DFT results

amorphous GaZnO_x (Ga/Zn = 1/1), H atom (of a hydroxyl; nearest O at 1.003 and 1.73 Å; its O has Ga at 1.88 Å (which has 4 O), Ga at 1.90 Å (4 O)) at interstitial H (charge +1; as a hydroxyl; nearest metals Ga at 2.4 Å, Ga at 2.5 Å, Zn at 2.8 Å, Zn at 2.8 Å and Ga at 3.0 Å) by HSE06 on r2SCAN geometries (remark: such values missed their lab check, which had only other elements; a learned potential made the glass) → C_Q(²H) 0.188 MHz, electric-field-gradient (EFG) asymmetry η 0.14
amorphous indium gallium zinc oxide with an atomic ratio of In:Ga:Zn = 2:1:2, H atom (of a hydroxyl; nearest O at 1.000 and 1.67 Å; its O has Ga at 2.00 Å (which has 5 O), In at 2.13 Å (5 O), In at 2.47 Å (5 O)) at interstitial H (charge +1; as a hydroxyl; nearest metals Zn at 2.5 Å, Ga at 2.5 Å, Zn at 2.5 Å, In at 2.7 Å and In at 2.7 Å) by LAK on r2SCAN geometries (remark: such values missed their lab check, which had only other elements; a learned potential made the glass; includes a lasting rearrangement of the glass) → C_Q(²H) 0.192 MHz, electric-field-gradient (EFG) asymmetry η 0.06
amorphous In-Zn oxide (In:Zn = 5:1), H atom (neighbours In at 1.89 Å (which has 4 O), In at 1.98 Å (6 O); nearest O at 2.41 and 2.48 Å) at interstitial H (charge -1; as H on metal; nearest metals In at 1.9 Å, In at 2.0 Å, In at 2.9 Å, Zn at 3.1 Å and Zn at 3.4 Å) by HSE06 on r2SCAN geometries (remark: such values missed their lab check, which had only other elements; a learned potential made the glass; usually not the lowest form at this charge) → C_Q(²H) 0.033 MHz, electric-field-gradient (EFG) asymmetry η 0.83
amorphous Ga-Zn oxide (Ga:Zn = 5:1), H atom (neighbours Ga at 1.55 Å (which has 4 O); nearest O at 2.37 and 2.39 Å) at interstitial H (charge -1; as H on metal; nearest metals Ga at 1.5 Å, Ga at 2.4 Å, Ga at 2.6 Å, Ga at 3.0 Å and Ga at 3.1 Å) by r2SCAN meta-GGA (remark: such values missed their lab check, which had only other elements; a learned potential made the glass; usually not the lowest form at this charge) → C_Q(²H) 0.080 MHz, electric-field-gradient (EFG) asymmetry η 0.02
amorphous InZnO_x (In/Zn = 2/1), H atom (neighbours In at 1.81 Å (which has 5 O), In at 1.82 Å (5 O); nearest O at 2.50 and 2.59 Å) at interstitial H (charge -1; as H on metal; nearest metals In at 1.8 Å, In at 1.8 Å, In at 3.2 Å, In at 3.5 Å and In at 3.6 Å) by HSE06 on r2SCAN geometries (remark: such values missed their lab check, which had only other elements; a learned potential made the glass; usually not the lowest form at this charge; includes a lasting rearrangement of the glass) → C_Q(²H) 0.082 MHz, electric-field-gradient (EFG) asymmetry η 0.18
amorphous form of In₂O₃, H atom (of a hydroxyl; nearest O at 0.973 and 2.64 Å; its O has In at 2.20 Å (which has 6 O), In at 2.26 Å (3 O), In at 2.44 Å (6 O)) at interstitial H (charge -1; as a hydroxyl; nearest metals In at 2.6 Å, In at 2.7 Å, In at 2.8 Å, In at 3.5 Å and In at 3.6 Å) by LAK on r2SCAN geometries (remark: such values missed their lab check, which had only other elements; a learned potential made the glass; the structure isn't a minimum in HSE06; it may ionize in a larger cell; metals trap two of the electrons, and in HSE06 such forms are almost never as stable as charge +1; includes a lasting rearrangement of the glass) → C_Q(²H) 0.284 MHz, electric-field-gradient (EFG) asymmetry η 0.03
amorphous indium gallium zinc oxide with an atomic ratio of In:Ga:Zn = 5:1:6, H atom (neighbours Zn at 1.60 Å (which has 3 O), Zn at 1.72 Å (4 O); nearest O at 2.66 and 2.70 Å) at interstitial H (charge -1; as H on metal; nearest metals Zn at 1.6 Å, Zn at 1.7 Å, In at 3.1 Å, In at 3.4 Å and Zn at 3.4 Å) by HSE06 on r2SCAN geometries (remark: such values missed their lab check, which had only other elements; a learned potential made the glass; usually not the lowest form at this charge; includes a lasting rearrangement of the glass) → C_Q(²H) 0.070 MHz, electric-field-gradient (EFG) asymmetry η 0.47
amorphous indium gallium zinc oxide with an atomic ratio of In:Ga:Zn = 1:3:6, H atom (of a hydroxyl; nearest O at 0.991 and 1.77 Å; its O has Zn at 1.94 Å (which has 4 O), Zn at 1.99 Å (5 O), Zn at 2.07 Å (5 O)) at interstitial H (charge +1; as a hydroxyl; nearest metals Zn at 2.3 Å, Zn at 2.4 Å, Zn at 2.5 Å, Ga at 2.8 Å and Zn at 2.8 Å) by LAK on r2SCAN geometries (remark: such values missed their lab check, which had only other elements; a learned potential made the glass) → C_Q(²H) 0.213 MHz, electric-field-gradient (EFG) asymmetry η 0.05
amorphous form of Ga₂O₃, H atom (neighbours Ga at 1.55 Å (which has 4 O), Ga at 1.95 Å (3 O); nearest O at 2.54 and 2.55 Å) at an O vacancy holding one H (charge -1; as H on metal; the missing O was bonded to 3 Ga; nearest metals Ga at 1.5 Å, Ga at 1.8 Å, Ga at 2.2 Å, Ga at 3.3 Å and Ga at 3.4 Å) by HSE06 on r2SCAN geometries (remark: such values missed their lab check, which had only other elements; a learned potential made the glass; metals trap two of the electrons) → C_Q(²H) 0.086 MHz, electric-field-gradient (EFG) asymmetry η 0.20
amorphous Ga-Zn oxide (Ga:Zn = 1:2), H atom (of a hydroxyl; nearest O at 0.973 and 2.33 Å; its O has Zn at 1.97 Å (which has 4 O), Zn at 2.07 Å (4 O), Zn at 2.08 Å (4 O)) at interstitial H (charge +1; as a hydroxyl; nearest metals Zn at 2.5 Å, Zn at 2.5 Å, Zn at 2.5 Å, Zn at 2.8 Å and Zn at 2.8 Å) by HSE06 on r2SCAN geometries (remark: such values missed their lab check, which had only other elements; a learned potential made the glass) → C_Q(²H) 0.281 MHz, electric-field-gradient (EFG) asymmetry η 0.01
amorphous In-Zn oxide (In:Zn = 1:2), H atom (neighbours Zn at 1.76 Å (which has 4 O), In at 1.91 Å (4 O); nearest O at 2.54 and 2.68 Å) at an O vacancy holding one H (charge -1; as H on metal; the missing O was bonded to 2 In and 2 Zn; nearest metals Zn at 1.9 Å, In at 1.9 Å, Zn at 2.4 Å, In at 2.6 Å and Zn at 3.0 Å) by LAK on r2SCAN geometries (remark: such values missed their lab check, which had only other elements; a learned potential made the glass; it may ionize in a larger cell; metals trap two of the electrons, and in HSE06 such forms are almost never as stable as charge +1) → C_Q(²H) 0.035 MHz, electric-field-gradient (EFG) asymmetry η 0.85
amorphous In-Ga-Zn oxide (In:Ga:Zn = 1:4:1), H atom (of a hydroxyl; nearest O at 0.981 and 1.80 Å; its O has Ga at 2.00 Å (which has 5 O), Zn at 2.00 Å (4 O), Zn at 2.12 Å (4 O)) at interstitial H (charge -1; as a hydroxyl; nearest metals Zn at 2.4 Å, Ga at 2.5 Å, Zn at 2.6 Å, Ga at 2.6 Å and In at 3.1 Å) by HSE06 on r2SCAN geometries (remark: such values missed their lab check, which had only other elements; a learned potential made the glass; metals trap two of the electrons, and in HSE06 such forms are almost never as stable as charge +1; includes a lasting rearrangement of the glass) → C_Q(²H) 0.239 MHz, electric-field-gradient (EFG) asymmetry η 0.01
amorphous InZnO_x (In/Zn = 1/5), H atom (of a hydroxyl; nearest O at 0.986 and 1.80 Å; its O has Zn at 2.02 Å (which has 4 O), In at 2.21 Å (6 O), In at 2.42 Å (5 O)) at interstitial H (charge -1; as a hydroxyl; nearest metals Zn at 2.5 Å, Zn at 2.5 Å, Zn at 2.6 Å, Zn at 2.7 Å and In at 2.9 Å) by r2SCAN meta-GGA (remark: such values missed their lab check, which had only other elements; a learned potential made the glass; it may ionize in a larger cell; metals trap two of the electrons, and in HSE06 such forms are almost never as stable as charge +1; includes a lasting rearrangement of the glass) → C_Q(²H) 0.232 MHz, electric-field-gradient (EFG) asymmetry η 0.03
amorphous indium gallium zinc oxide with an atomic ratio of In:Ga:Zn = 3:2:1, H atom (neighbours Zn at 1.70 Å (which has 4 O), Zn at 1.82 Å (5 O); nearest O at 2.56 and 2.63 Å) at interstitial H (charge -1; as H on metal; nearest metals Zn at 1.7 Å, Zn at 1.8 Å, Ga at 3.1 Å, Zn at 3.1 Å and Ga at 3.2 Å) by HSE06 on r2SCAN geometries (remark: such values missed their lab check, which had only other elements; a learned potential made the glass; usually not the lowest form at this charge) → C_Q(²H) 0.062 MHz, electric-field-gradient (EFG) asymmetry η 0.13
amorphous InGaO_x (In/Ga = 1/2), H atom (neighbours Ga at 1.57 Å (which has 4 O); nearest O at 2.42 and 2.69 Å; H at 2.04 Å) at an O vacancy holding two H (charge 0; as two H on metals; the missing O was bonded to 1 In and 2 Ga; nearest metals Ga at 2.0 Å, Ga at 2.2 Å, In at 2.3 Å, Ga at 2.8 Å and Ga at 3.5 Å) by LAK on r2SCAN geometries (remark: such values missed their lab check, which had only other elements; a learned potential made the glass) → C_Q(²H) 0.075 MHz, electric-field-gradient (EFG) asymmetry η 0.07
amorphous In-Ga-Zn oxide (In:Ga:Zn = 1:2:1), H atom (of a hydroxyl; nearest O at 0.969 and 1.99 Å; its O has Ga at 1.96 Å (which has 5 O), Zn at 2.06 Å (3 O)) at interstitial H (charge -1; as a hydroxyl; nearest metals Zn at 2.5 Å, Ga at 2.5 Å, Ga at 2.6 Å, Zn at 2.9 Å and Ga at 3.1 Å) by r2SCAN meta-GGA (remark: such values missed their lab check, which had only other elements; a learned potential made the glass; it may ionize in a larger cell; metals trap two of the electrons, and in HSE06 such forms are almost never as stable as charge +1; includes a lasting rearrangement of the glass) → C_Q(²H) 0.282 MHz, electric-field-gradient (EFG) asymmetry η 0.02
amorphous InGaO_x (In/Ga = 2/1), H atom (neighbours Ga at 1.74 Å (which has 3 O), In at 2.08 Å (5 O), In at 2.34 Å (5 O); nearest O at 2.61 and 2.75 Å) at an O vacancy holding two H (charge +2; as one H on metal and a hydroxyl; the missing O was bonded to 2 In and 1 Ga; nearest metals Ga at 1.9 Å, In at 2.2 Å, In at 2.2 Å, In at 3.4 Å and In at 3.7 Å) by LAK on r2SCAN geometries (remark: such values missed their lab check, which had only other elements; a learned potential made the glass) → C_Q(²H) 0.047 MHz, electric-field-gradient (EFG) asymmetry η 0.49
amorphous In-Ga-Zn oxide (In:Ga:Zn = 1:1:2), H atom (neighbours Zn at 1.69 Å (which has 3 O), Zn at 1.72 Å (3 O); nearest O at 2.60 and 2.84 Å) at an O vacancy holding one H (charge +1; as H on metal; the missing O was bonded to 1 Ga and 3 Zn; nearest metals Zn at 1.8 Å, Zn at 1.8 Å, Zn at 2.2 Å, Ga at 2.7 Å and Zn at 3.3 Å) by LAK on r2SCAN geometries (remark: such values missed their lab check, which had only other elements; a learned potential made the glass) → C_Q(²H) 0.056 MHz, electric-field-gradient (EFG) asymmetry η 0.40
amorphous Ga-Zn oxide (Ga:Zn = 2:1), H atom (of a hydroxyl; nearest O at 0.992 and 1.65 Å; its O has Zn at 1.89 Å (which has 4 O), Zn at 1.89 Å (4 O)) at interstitial H (charge +1; as a hydroxyl; nearest metals Zn at 2.3 Å, Ga at 2.4 Å, Zn at 2.5 Å, Ga at 2.7 Å and Ga at 3.2 Å) by LAK on r2SCAN geometries (remark: such values missed their lab check, which had only other elements; a learned potential made the glass; includes a lasting rearrangement of the glass) → C_Q(²H) 0.206 MHz, electric-field-gradient (EFG) asymmetry η 0.09
amorphous GaZnO_x (Ga/Zn = 1/5), H atom (neighbours Zn at 1.67 Å (which has 2 O), Ga at 1.79 Å (4 O); nearest O at 2.55 and 2.56 Å) at an O vacancy with one H 2.5 Å away (charge -1; as H on metal; the missing O was bonded to 1 Ga and 3 Zn; the metals nearest to the vacant site are Ga at 1.6 Å, Zn at 1.6 Å, Zn at 1.7 Å, Zn at 2.5 Å and Ga at 3.2 Å) by LAK on r2SCAN geometries (remark: such values missed their lab check, which had only other elements; a learned potential made the glass; metals trap two of the electrons, and in HSE06 such forms are almost never as stable as charge +1) → C_Q(²H) 0.071 MHz, electric-field-gradient (EFG) asymmetry η 0.24
amorphous indium gallium zinc oxide with an atomic ratio of In:Ga:Zn = 10:1:1, H atom (of a hydroxyl; nearest O at 0.969 and 2.59 Å; its O has Zn at 2.09 Å (which has 5 O), In at 2.20 Å (6 O), In at 2.29 Å (5 O)) at interstitial H (charge -1; as a hydroxyl; nearest metals Zn at 2.5 Å, In at 2.6 Å, In at 2.8 Å, In at 2.9 Å and In at 3.3 Å) by HSE06 on r2SCAN geometries (remark: such values missed their lab check, which had only other elements; a learned potential made the glass; it may ionize in a larger cell; metals trap two of the electrons, and in HSE06 such forms are almost never as stable as charge +1) → C_Q(²H) 0.293 MHz, electric-field-gradient (EFG) asymmetry η 0.03
amorphous indium gallium zinc oxide with an atomic ratio of In:Ga:Zn = 3:1:1, H atom (neighbours Zn at 1.64 Å (which has 3 O), In at 1.85 Å (5 O); nearest O at 2.36 and 2.66 Å) at an O vacancy with one H 4.0 Å away (charge -1; as H on metal; the missing O was bonded to 2 In and 2 Zn; the metals nearest to the vacant site are Ga at 1.6 Å, In at 1.6 Å, Zn at 2.1 Å, Ga at 3.2 Å and Zn at 3.4 Å) by HSE06 on r2SCAN geometries (remark: such values missed their lab check, which had only other elements; a learned potential made the glass; it may ionize in a larger cell; metals trap two of the electrons, and in HSE06 such forms are almost never as stable as charge +1) → C_Q(²H) 0.092 MHz, electric-field-gradient (EFG) asymmetry η 0.04